Q: What does r²SCAN+rVV10 give for Ca/Zr co-substituted wurtzite GaN with cation-site fractions of 8.33% Ca and 8.33% Zr ((0001) thin film under +2% biaxial strain, one quasirandom Ga40Ca4Zr4N48 supercell)?
A: The cell volume normalized per cation site is 24.74 Å^3, the ratio of the c to the a lattice parameter is 1.546, the average internal structural parameter u is 0.3885 and the mean biaxial stress (tension positive) is 6.5 GPa.

Task: estimate the binary-encounter-Bethe (BEB) theory on Hartree-Fock orbitals with an ωB97M-V threshold result for gaseous HfMe(OMe) (name: methoxo(methyl)hafnium) (remark: not checked against measurements; Hartree-Fock's electronic state may differ from DFT's).
Answer: peak total electron-impact ionisation cross-section 12.8 Å² and electron energy at the peak of the ionisation cross section 66 eV

Task: estimate the r²SCAN+rVV10 result for Si replacing Al at the 180° (10-10) DW in wurtzite-phase AlN (zigzag IDB*, ε_xx = ε_yy = -2% with z along the polar axis, charge q = +1, 1 defect per 92 Å² of domain wall, wall displaced as a flat plane) (remark: not checked against measurements).
Answer: clean-wall barrier for an equal wall area 3.814 eV

Task: estimate the LDA result for a 5-layer stack of H-MoTe2 in AbA BcB CaC AbA BcB stacking (registry given bottom first, anions in caps) (remark: not checked against measurements).
Answer: ΔV (electrostatic potential averaged over atomic sites, layer 2 − layer 1, counted from the bottom) -54.8 mV, ΔV (electrostatic potential averaged over atomic sites, layer 3 − layer 2, counted from the bottom) -69.5 mV, ΔV (electrostatic potential averaged over atomic sites, layer 4 − layer 3, counted from the bottom) -69.3 mV and ΔV (electrostatic potential averaged over atomic sites, layer 5 − layer 4, counted from the bottom) -79.9 mV

Q: What does r²SCAN-D4/SMD//B3LYP-D4 give for the aqueous cleavage of the Si-N bond of Si(OSi(OH)3)(OH)2-NHSiH3 (a cluster model of nitride with silica on it) by water (3 further explicit waters, in pure water, associative path) (remark: this method missed its lab check; in ωB97M-V/SMD it lies below a neighboring minimum, so is no barrier from that side)?
A: The Gibbs free energy of TS2 (2 H transfers) relative to the separated reactants at 25 °C is 44.9 kJ/mol.

Q: What does RPBE-D3//r²SCAN+rVV10 give for SnCl4/Ge(100)-p(2×2), clean surface with buckled dimers (coverage 0.78 per nm², reacted: split into SnCl3 (on Ge) and Cl (on Ge), 1 Sn-Cl bond opened) (remark: the same calculation in r2SCAN+rVV10 missed its lab check; other products may be lower)?
A: The reactive adsorption energy from the gas (negative if exothermic) is -2.65 eV.

Q: What does LAK give for AlZr3N in Cmcm, no. 63 (r2SCAN-relaxed structure, a < c < b)?
A: The G/A (ballistic) across (111) is 0.659 ×10¹⁵ S/m².

Q: What does LAK on r²SCAN geometries give for an O atom (bonded to 1 In and 2 Ga; 1.66 Å from the defect) at interstitial H (charge -1; as a hydroxyl; nearest metals Zn at 2.4 Å, Ga at 2.4 Å, Ga at 2.5 Å, Ga at 2.6 Å and In at 2.7 Å) in low-density a-InGaZnO4 (ρ = 5.53 g/cm³) (remark: such values missed their lab check; a learned potential made the glass; metals trap two of the electrons, and in HSE06 such forms are almost never as stable as charge +1; includes a lasting rearrangement of the glass)?
A: The electric quadrupole coupling constant C_Q of the O-17 nucleus is 4.71 MHz.